{"formula": "RaCa3Ti4O12", "sg": "P4/mmm", "xc": "r2SCANh", "high-frequency relative permittivity": 5.29, "frequency of the softest optical mode at the Brillouin-zone center [cm⁻¹]": -166, "max. Gamma-point phonon frequency (incl. LO/TO splitting) [cm⁻¹]": 880}
{"formula": "BaGe3O4", "sg": "P-62c", "case": "temperature: 300", "xc": "HSE06", "lattice part of the thermal conductivity parallel to c at 300 K (Boltzmann transport theory, HSE06 hybrid DFT) [W m-1 K-1]": 12.34}
{"formula": "Rb2AgLuF6", "sg": "I4/m", "xc": "HSE06", "remark": "without LO-TO splitting", "top zone-centre optical mode [cm⁻¹]": 493}
{"formula": "alpha-SnSe", "sg": "Pnma", "case": "(011) surface", "xc": "r2SCAN+rVV10", "specific surface energy [J/m^2]": 0.38}